DFT results

- Cs2Na2HgSb2 in #166: hybrid DFT (HSE06) calculated minimum vertical band gap 1.315 eV, directionally averaged hole effective mass (harmonic mean) 1.300 mₑ
- Ba2BN2Cl in #166: hybrid DFT (HSE06) calculated minimum vertical band gap 3.949 eV
- Ga5P3Sb2 in R3m: hybrid DFT (HSE06) calculated minimum vertical band gap 0.366 eV
- HfSn2GeO8 in #65: mBJ calculated minimum vertical band gap 3.528 eV